Simulation summary

Formula	Symmetry	Case	Functional	Remark	Result
LaRhGe3	I4mm	(100) surface, 4.4 Å film	r²SCAN+rVV10	-	mean density of states in a window of roughly ±0.2 eV centred on EF 0.645 states/eV per atom
WSSe	R3m	sheet, 1 layer	PBE+D3(BJ)	doubtful	E_vac − E_VBM 5.02 eV
ordered NiGe0.5Si0.5 (100) surface	Pmn21	3.4 Å film	PBE	-	mean density of states in a window of roughly ±0.2 eV centred on EF 0.690 states/eV per atom
V2CN (110) surface	P4/mmm	4.1 Å film	MACE-MPA-0 (machine-learned potential)	-	surface energy γ 1.30 J/m^2